First-principles data

r2SCAN predicts that Lu2Os (I4/mmm) has a bulk elastic modulus of 76 GPa. band alignment (HSE06, as a correction to r2SCAN) gives the Ca2LuTaO6 (010) surface (Pc) (against: GaAs) a HSE06 conduction band offset relative to GaAs of 2.91 eV, a HSE06 VBO for holes coming from GaAs of 1.88 eV and a limiting band-offset barrier for carriers from GaAs at the most stable face (HSE06) of 1.88 eV. r2SCAN+rVV10 predicts that the Li4Ho3ScTe8 (11-20) surface (P3m1) (remark: 4f levels left out) has a semi-local DFT electron affinity (EA) of 3.12 eV and a semilocal ionization energy of 4.49 eV. PBEsol gives KCuZrSe3 (Cmcm) a total magnetic moment per atom of 0.00 Bohr magnetons per atom. r2SCAN predicts that TaNbO4 (C2/m) has a ρ_calc of 6.90 g/cc, an E_hull (compound itself excluded from the hull) of 58 meV/atom and an E_coh of 7.11 eV atom⁻¹. r2SCAN predicts that LiCa2CeSeS3 (Pnma) has a ρ_calc of 3.65 g/cc, an E_hull (compound itself excluded from the hull) of 45 meV/atom and an E_coh of 4.83 eV atom⁻¹. r2SCAN+U gives La3MoO7 (P212121) a theoretical band gap Eg of 1.66 eV. r2SCAN gives the (31-2) surface of Ti2GaAl4Ge (C2/m) a surface energy σ of 1.44 J/m². r2SCAN gives Hf3SiN (Cmcm) a ρ_calc of 12.13 g/cc, an E_hull (compound itself excluded from the hull) of -6 meV/atom, an E_coh of 6.96 eV atom⁻¹ and a D(EF) of 0.40 per eV per atom. r2SCAN gives the Tc3Si (100) surface (C2/m) (slab: large) an adsorption energy E_ads of N at the r2SCAN level of -1.57 eV, an adsorption energy E_ads of O at the r2SCAN level of -1.19 eV and an E_ads(N) − E_ads(O) (r2SCAN) of -0.38 eV. the RPA on the rivals' mixture (on r2SCAN's orbitals) predicts that Sr3Pd4H12 (Im-3m) has an E_RPA(compound) − E_RPA(competing phases) of 30 meV/atom. r2SCAN predicts that LuHfTaNbC4 (P2/m) has a ρ_calc of 11.57 g/cc, an E_hull (compound itself excluded from the hull) of 4 meV/atom, an E_coh of 7.74 eV atom⁻¹ and a D(EF) of 0.21 per eV per atom. r2SCAN+U gives Lu2Bi2Te2O9Cl2 (P1) a bulk elastic modulus of 51 GPa. r2SCAN predicts that Ni2Si3P3 (R-3) has a shear modulus μ of 72 GPa and an elastic modulus of 182 GPa. HSE06 with spin-orbit coupling where it matters, averaged at 300 K, over all directions predicts that SrAg2GeS4 (I222) (carriers: holes) has an average hole effective mass (HSE06) of 0.44 mₑ. r2SCAN predicts that the (100) surface of LaRhGe3 (Pm-3n) has a surface energy σ of 0.82 J/m². the study of a defect (r2SCAN, against HSE06's band edges, with one trapped carrier's self-interaction removed) gives Sb substituting for Te in MgCdZn2Te4 (I-42m) an E_f(defect) at EF = (EV + EC)/2 for the most favorable chemical potentials of 0.62 eV. r2SCAN gives Ta4B2C3 (P-6m2) a shear modulus μ of 206 GPa and an elastic modulus of 510 GPa. r2SCAN+U+rVV10 gives Cu15O14(O2) (P-1) a formation energy from the elements of -0.75 eV atom⁻¹. HSE06+D3 predicts that LaPSe4 (P21/m) has a theoretical smallest direct gap of 1.91 eV, a theoretical electronic band gap Eg with SOC included of 1.84 eV, a ρ_calc of 5.02 g/cc and an E_hull (compound itself excluded from the hull) of 40 meV/atom. r2SCAN gives the Mg2TiGeO6 (0001) surface (R3) a surface energy σ of 1.21 J/m². r2SCAN+rVV10 gives PbGd4Se3 (R-3m) a formation energy from the elements of -1.70 eV atom⁻¹. r2SCAN predicts that the Gd2VO2Se2 (10-14) surface (R-3m) has a surface energy σ of 0.96 J/m². r2SCAN+rVV10 predicts that Rb3VTeSe3 (Pnma) has a shear modulus μ of 7 GPa and an elastic modulus of 19 GPa. r2SCAN+rVV10 predicts that the Tl2ThTe3 (20-1) surface (P21/m) has a surface energy σ of 0.26 J/m². r2SCAN gives antiperovskite Co3SnC (Pm-3m) a ρ_calc of 9.13 g/cc, an E_hull (compound itself excluded from the hull) of 148 meV/atom, an E_coh of 4.86 eV atom⁻¹ and a D(EF) of 0.33 per eV per atom. r2SCAN predicts that TlSn2F5 (P3) has a bulk elastic modulus of 15 GPa. r2SCAN predicts that Sr15AcCr15AtO64 (P-4) has a ρ_calc of 4.37 g/cc and an E_hull (compound itself excluded from the hull) of 32 meV/atom. r2SCAN+U predicts that V3(BO3)2 (Pnnm) has a bulk elastic modulus of 148 GPa. r2SCANh gives La8PtUTa6O32 (P1) an atomic volume of 13.8 Å^3/atom. r2SCAN predicts that a neutral O vacancy in BaSrYCu4O8 (Amm2) has a change in net magnetic moment per vacancy of 0.30 Bohr magnetons. HSE06 predicts that Ba2MgPoO6 (Fm-3m) has a theoretical band gap Eg of 2.02 eV.